Compound	Symmetry	Method	me* (DOS) [mₑ]	Nc at 300 K [cm^-3]	Energy difference between the first and second conduction bands [eV]	Hole eff. mass [mₑ]	mdh* [mₑ]	Effective valence band density of states (300 K) [cm^-3]
RbCuThSe₃	Cmcm	r2SCAN+rVV10	1.0	2.5e+19	0.20	1.2	2.0	7.2e+19
SrP₂O₆	P1̄	r²SCAN	0.52	9.4e+18	1.83	5.0	5.7	3.4e+20
NaLi₂AsI₆	R3	r2SCAN+rVV10	9.7	7.6e+20	0.00	2.2	5.6	3.3e+20
Al₂GeBr₈	C2/m	r2SCAN+rVV10	2.3	8.6e+19	0.00	3.7	6.9	4.5e+20